DFT results

crystal	symmetry	method	result
VSiC2	P3m1	r2SCAN	density of states within about 0.2 eV of the Fermi level 0.209 states/eV per atom
MoWC	No. 160	optB88-vdW	density of states within about 0.2 eV of the Fermi level 0.520 states/eV per atom; mean Fermi velocity 5.545 10⁵ m/s